Formula; Space group; Case; experiment; Method; Enthalpy of formation [eV/atom]
TlZr4Te5; P-6m2, hexagonal; -; -; DFT-r2SCAN; -0.94
Ta2Si; P4/nmm; no spin; Ta2Si (I4/mcm): formation enthalpy = -127 kJ/mol (298 K); DFT-r2SCAN; -0.25